{"formula": "monoclinic HfO2", "sg": "P21/c", "case": "Ru on Hf's site, in its lowest form at each charge", "xc": "HSE06", "remark": "the supercell may bias an open shell's anisotropy; not checked against measurements", "P_min (q = -1, EF at VBM), lowest principal value of the elastic dipole tensor Pij (P > 0 for expansion) [eV]": -6.1, "P2 (principal elastic dipole components ordered P1 ≤ P2 ≤ P3, positive = expansive), q = -1, EF = E_VBM [eV]": -1.2, "maximum principal elastic dipole, charge -1, EF − E_VBM = 0 (positive for expansion) [eV]": 3.4}
{"formula": "bare TiN(100)", "case": "MoF6 adsorbed on a full inhibitor layer of butylphosphonic acid (bound by BuPO3H2 → PC4H10O3* + ½ H2; 5.6 per nm²), 1.78 nm² cell, gas at 10 Pa", "xc": "transition-state theory on rev-vdW-DF2//r2SCAN+rVV10", "remark": "not checked against measurements; the adsorbed precursor is ionized, so this holds only at about one per cell; with estimated vibrations", "log10 of the equilibrium fractional coverage by the intact molecule at 400 °C, ignoring reactions": -5.1}